Crystal & Symmetry & Functional & Bulk modulus K [GPa] \\
\hline
Ba2Pt6GaSb & C2/m & r2SCAN & 99 \\
Rh₃Zn₂Sn & #164 & r2SCAN & 191 \\
Y₃Pd₃Zn₈ & #71 & r2SCAN & 95 \\
CaCu2Sn2 & C2/m & r2SCAN & 69 \\
TiAl3-type TaGa₃ & - & r2SCAN & 144 \\
Sr2Pd3CuAs4 & P-4m2 & r2SCAN & 92 \\
Ca₂CoGa₂ & #12 & r2SCAN & 45 \\
HfTaB₃ & #63 & r2SCAN & 277 \\